## PtLaI, sheet
DFT-LDA results
calculated widest gap near the Fermi level: 1.213 eV
calculated gap between filled and empty levels: 1.213 eV

## ordered In0.125Ga0.625Al0.25N (#115), neutral aluminum self-interstitial, cell size N_atoms = 32
HSE06 hybrid DFT results
calculated widest gap near the Fermi level: 1.809 eV
calculated gap between filled and empty levels: 0.000 eV

## Cu4Ce4O4Te3S (#107)
DFT (PBEsol) results
volume: 17.9 Å³/atom

## ordered ReSe0.5Te1.5 (#2)
rev-vdW-DF2 results
calculated band gap: 0.48 eV